Within r2SCAN, Pd3Bi2Se2 [I2_13] is found to have a Drude plasma energy ħΩ_p of 3.45 eV, a root-mean-square Fermi velocity of 6.36 ×10⁵ m/s and a ρ·λ of 27.3 ×10⁻¹⁶ Ω m².
BaAu6Ge2 [P4/mmm] was studied in r2SCAN, where its Ba 5d partial density of states at the Fermi level per eV per Ba atom equals 0.31, its Au 5d partial density of states at the Fermi level per eV per Au atom equals 0.088, its Ge 4s partial density of states at the Fermi level per eV per Ge atom equals 0.092 and its Ge 4p partial density of states at the Fermi level per eV per Ge atom equals 0.34.
Sc6Ni5Ru [Cmmm] was studied in r2SCAN, where its V/N equals 15.7 Å3/atom.
Within r²SCAN+rVV10, La4BiTe7 [P-4m2] is found to have a shear modulus of 29.9 GPa, a modulus of elasticity of 76.7 GPa, a lateral contraction ratio ν of 0.28, a density of 7.17 g/cm^3, a bulk modulus of 58.3 GPa and a universal anisotropy index A^U of 0.35.